{"formula": "surface-hydroxylated m-HfO2(-111) (2.3 OH_t and 2.3 OH_br per nm²)", "case": "C atom (in C7H9Ru; bonded to H, 2 C and Ru; one of 4 alike) of the adsorbed product of the step O-H* + Ru(EtCp)2 → O-Ru(EtCp)* + EtCpH, surface coverage 0.76 nm⁻²", "xc": "r²SCAN ΔSCF on r²SCAN+rVV10 geometries", "remark": "its lab check passed, but had no case like this; the product may have lower forms", "C 1s core ionization energy (relative to the vacuum level of the surface with no adsorbate, calibrated using one experimental peak) [eV]": 289.77}
{"formula": "bare InP(110)", "case": "reaction SiMe3(NMe2) → SiMe3* + NMe2* (dissociative adsorption), 1.47 nm² cell", "xc": "r²SCAN+rVV10", "difference in zero-point energy between the transition state and the adsorbed state [eV]": -0.03, "zero-point correction to ETS, with the separated reactants as the zero of energy [eV]": -0.02, "zero-point energy correction to the adsorption energy before reaction [eV]": 0.00, "ZPE correction to the reaction energy, separated reactants → product [eV]": -0.01}
{"formula": "(-111) surface of β-ZrF4", "case": "reaction Zr* + 4 F* + 3 Hhfac(g) → Zr vacancy + ZrF(hfac)3(g) + 3 HF(g) at a top Zr atom (originally bonded to 6 F), surface area of 1.80 nm² per cell", "xc": "rev-vdW-DF2//r²SCAN+rVV10", "remark": "r2SCAN+rVV10 missed its lab check on which materials etch", "ΔE_rxn per atom removed (overall reaction) [eV]": 1.83}
{"formula": "Hdmap adsorbed on Al/Ni-terminated NiAl(110)", "case": "Hdmap: 1-dimethylamino-2-propanol", "xc": "rev-vdW-DF2", "remark": "this method missed its lab check", "adsorption energy (negative values indicate binding) [eV]": -1.10, "ΔE_form (ref. CH4(g), H2O(g), NH3(g), H2(g)) [eV]": 3.41}
{"formula": "AlMe2(OiPr) adsorbed on bare Ge(100), with buckled dimers (p(2×2))", "case": "molecular adsorbate, areal density 0.78 nm⁻²", "xc": "r²SCAN+rVV10", "remark": "this method missed its lab check; counts from the monomer, though the vapour can be largely dimers", "E_ads (negative for stable adsorption) [eV]": -2.06}
{"formula": "step in which adsorbed RhF6 and adsorbed AlCl3 react to give adsorbed RhF5 and adsorbed AlCl3F on Al/Rh-terminated RhAl(110)", "xc": "r²SCAN+rVV10//rev-vdW-DF2", "remark": "this method puts whole depositions too far uphill", "ΔE_rxn (species adsorbed separately) [eV]": -4.11}
{"formula": "ZrAl", "sg": "Cmcm", "case": "off-center N_Al", "xc": "DFT-r2SCAN", "remark": "may depend on the cell's size", "defect relaxation volume (192-site supercell) [Å^3]": -4.8, "d_min(defect–Zr) [Å]": 2.09, "Δr(N), displacement of the defect atom from the site centre [Å]": 1.13}
{"formula": "the gas-phase reaction InEtCl2 → InEtCl + Cl", "xc": "ωB97M-V//PBE0-D3(BJ)", "remark": "not checked against measurements", "bond dissociation enthalpy (BDE) at 298 K [kJ/mol]": 384.6, "Gibbs energy change on reaction at 298 K and 1 bar [kJ/mol]": 342, "Gibbs energy change on reaction at 500 K and 1 bar [kJ/mol]": 312, "Gibbs energy change on reaction at 700 K and 1 bar [kJ/mol]": 282}